DFT results

Calculations on an In atom (bonded to 6 O; 3.63 Å from the defect) at an O vacancy holding two H (charge +2; as one H on metal and a hydroxyl; the missing O was bonded to 2 In and 1 Ga; nearest metals Ga at 1.9 Å, In at 2.0 Å, In at 2.3 Å, Ga at 3.3 Å and Zn at 3.6 Å) in a-InGaZnO4 (cooling rate 3 K/ps) with HSE06 on r²SCAN geometries (remark: such values missed their lab check, which had only other elements; a learned potential made the glass) yield an indium-115 quadrupolar coupling C_Q of 209 MHz.